Simulation summary

- substitutional Sn at a lattice site 2.3 Å below the stepped Ru(101̄5) surface: rev-vdW-DF2 z(Sn) − z(top atoms of clean surface) -2.30 Å, off-site displacement of Sn 0.04 Å, shortest Sn–Ru distance 2.66 Å, QTAIM charge of Sn 0.68 e, largest host-lattice atomic displacement u_max 0.17 Å
- the gas-phase ion-pair formation e⁻ + SeH(NCO) → Se(NCO)⁺ + H⁻ + e⁻: CCSD(T)//ωB97X-D3(BJ) (remark: not checked against measurements) thermochemical threshold E_th(0 K) 11.37 eV